Calculated properties

HISS run on C on Si's site near the interface of nitrided SiO2 on the polar faces of 4H-SiC, 0.7 Å into the 4H-SiC from interface 1, the Si face, (0001), of 4H-SiC against nitrided SiO2, at a site bonded to 3 C + 1 N (remark: one site in one model; one charge is only metastable; the same calculation in HSE06 missed its lab check) finished: defect level (+2/+1) above EV of 4H-SiC = -0.45 eV